crystal, symmetry, lab value, method, result
Sr4Zr3O10, Pbca, -, r2SCAN, density 5.27 g/cm³; energy above competing phases 5 meV/atom; cohesive energy 6.61 eV/atom
SnV2CS2, P-3m1, -, PBEsol, density 5.55 g/cm³; energy above competing phases 85 meV/atom; states at Fermi level 0.48 per eV per atom
Li3NbSe4, Pmn21, -, r2SCAN+rVV10, density 3.58 g/cm³; cohesive energy 3.93 eV/atom
Ta2AlC, P-3m1, Ta2AlC (P63/mmc): density 11.82 g/cm³, r2SCAN, density 11.46 g/cm³; energy above competing phases 114 meV/atom; cohesive energy 7.26 eV/atom; states at Fermi level 0.31 per eV per atom
W2NiRu, Pmmn, -, revTPSS, density 15.98 g/cm³; states at Fermi level 0.66 per eV per atom
SrSc4Ru4, P4/nmm, -, r2SCAN, density 6.19 g/cm³; energy above competing phases 140 meV/atom; cohesive energy 5.14 eV/atom; states at Fermi level 0.65 per eV per atom
YAuO3, Pbcm, -, r2SCAN, density 8.29 g/cm³; energy above competing phases -28 meV/atom; cohesive energy 5.29 eV/atom
Cs2GaPaSe5, C2/m, -, r2SCAN+rVV10, density 5.09 g/cm³; energy above competing phases 88 meV/atom; cohesive energy 4.12 eV/atom
La15AgO24, I4/m, -, r2SCAN, density 6.29 g/cm³; energy above competing phases 20 meV/atom; cohesive energy 6.70 eV/atom
BaLa2SnOS, P4/nmm, -, PBEsol, density 5.76 g/cm³; energy above competing phases 39 meV/atom; states at Fermi level 0.16 per eV per atom
CaGd3Tb4N8, R-3m, -, r2SCAN, density 8.65 g/cm³; energy above competing phases 32 meV/atom; states at Fermi level 0.28 per eV per atom
CaZnHf2O6, R-3, -, r2SCAN, density 7.42 g/cm³; energy above competing phases 80 meV/atom; cohesive energy 6.55 eV/atom